DFT results

r2SCAN gives Nb2PdSn (P21/m, monoclinic) an occupation n_5p per Sn atom of 2.7 and an occupied Sn 5p band center relative to the Fermi level of -3.56 eV. r2SCAN predicts that NbCuGe (I4/mmm, tetragonal) has an occupation n_4p per Ge atom of 3.1 and an occupied Ge 4p band center relative to the Fermi level of -4.29 eV. r2SCAN predicts that Y6Rh5In (Immm) has an occupation n_5p per In atom of 2.3 and an occupied In 5p band center relative to the Fermi level of -2.35 eV. r2SCAN gives LiSr2Fe2N3 (C2/c, monoclinic) an occupation n_3d per Fe atom of 6.4, a DOS-weighted average of E − E_VBM over occupied Fe 3d states of -3.17 eV, an occupation n_2p per N atom of 4.5 and a DOS-weighted average of E − E_VBM over occupied N 2p states of -3.60 eV. r2SCAN predicts that Nb4GaC2 (R-3m) has an occupation n_2p per C atom of 3.1 and an occupied C 2p band center relative to the Fermi level of -4.67 eV. r2SCAN predicts that Y2Cu6Zn (P-3m1, trigonal) has an occupation n_4d per Y atom of 2.4, an occupied Y 4d band center relative to the Fermi level of -2.40 eV, an occupation n_3d per Cu atom of 9.7, an occupied Cu 3d band center relative to the Fermi level of -3.12 eV, an occupation n_3d per Zn atom of 9.9 and an occupied Zn 3d band center relative to the Fermi level of -7.25 eV. r2SCAN+rVV10 gives KFeUSe3 (Cmcm, orthorhombic) an occupation n_3p per K atom of 6.0, an occupied K 3p band center relative to the Fermi level of -14.62 eV, an occupation n_3d per Fe atom of 6.6, an occupied Fe 3d band center relative to the Fermi level of -2.86 eV, an occupation n_6d per U atom of 2.5 and an occupation n_5f per U atom of 3.0. r2SCAN gives K7PbBi2B15O30 (R32, rhombohedral) an occupation n_6s per Bi atom of 1.8, a DOS-weighted average of E − E_VBM over occupied Bi 6s states of -8.20 eV, an occupation n_6p per Bi atom of 1.2, a DOS-weighted average of E − E_VBM over occupied Bi 6p states of -4.74 eV, an occupation n_2p per B atom of 1.1 and a DOS-weighted average of E − E_VBM over occupied B 2p states of -5.95 eV. r2SCAN+rVV10 predicts that CsKCd2As2 (P4mm, tetragonal) has an occupation n_5p per Cs atom of 5.9, a DOS-weighted average of E − E_VBM over occupied Cs 5p states of -9.57 eV, an occupation n_3p per K atom of 6.0, a DOS-weighted average of E − E_VBM over occupied K 3p states of -15.11 eV, an occupation n_4d per Cd atom of 10 and a DOS-weighted average of E − E_VBM over occupied Cd 4d states of -8.77 eV. r2SCAN+rVV10 predicts that Sr2InBiN (P4/mmm, tetragonal) has an occupation n_5s per In atom of 1.4, an occupied In 5s band center relative to the Fermi level of -5.08 eV, an occupation n_5p per In atom of 1.5, an occupied In 5p band center relative to the Fermi level of -2.86 eV, an occupation n_6s per Bi atom of 1.8 and an occupied Bi 6s band center relative to the Fermi level of -10.58 eV. r2SCAN+rVV10 predicts that rubidium germanium tribromide (Pna21, orthorhombic) has an occupation n_4p per Rb atom of 6.0, a DOS-weighted average of E − E_VBM over occupied Rb 4p states of -10.70 eV, an occupation n_4s per Ge atom of 1.9, a DOS-weighted average of E − E_VBM over occupied Ge 4s states of -6.70 eV, an occupation n_4p per Ge atom of 1.8 and an occupation n_4p per Br atom of 5.4. r2SCAN predicts that Zr2ZnIn3 (Cmmm) has an occupation n_4d per Zr atom of 3.3, an occupied Zr 4d band center relative to the Fermi level of -1.80 eV, an occupation n_3d per Zn atom of 10, an occupied Zn 3d band center relative to the Fermi level of -7.48 eV, an occupation n_5s per In atom of 1.1 and an occupied In 5s band center relative to the Fermi level of -6.05 eV. r2SCAN gives ErMn12 (I-4m2) an occupation n_5d per Er atom of 2.4, an occupied Er 5d band center relative to the Fermi level of -2.30 eV, an occupation n_3d per Mn atom of 5.6 and an occupied Mn 3d band center relative to the Fermi level of -3.38 eV. r2SCAN gives wolframite-type gallium orthoniobate an occupation n_4s per Ga atom of 0.5, a DOS-weighted average of E − E_VBM over occupied Ga 4s states of -5.83 eV, an occupation n_4p per Ga atom of 0.7, a DOS-weighted average of E − E_VBM over occupied Ga 4p states of -3.83 eV, an occupation n_4d per Nb atom of 2.5 and a DOS-weighted average of E − E_VBM over occupied Nb 4d states of -3.52 eV. r2SCAN+rVV10 gives Y4Bi3 (I-43d, cubic) an occupation n_4d per Y atom of 2.1, an occupied Y 4d band center relative to the Fermi level of -2.31 eV, an occupation n_6s per Bi atom of 1.6, an occupied Bi 6s band center relative to the Fermi level of -11.50 eV, an occupation n_6p per Bi atom of 3.8 and an occupied Bi 6p band center relative to the Fermi level of -3.07 eV. r2SCAN gives Ti10RhSb5 (I422, tetragonal) an occupation n_3d per Ti atom of 3.0, an occupied Ti 3d band center relative to the Fermi level of -1.46 eV, an occupation n_4d per Rh atom of 8.3, an occupied Rh 4d band center relative to the Fermi level of -2.97 eV, an occupation n_5s per Sb atom of 1.5 and an occupied Sb 5s band center relative to the Fermi level of -10.51 eV.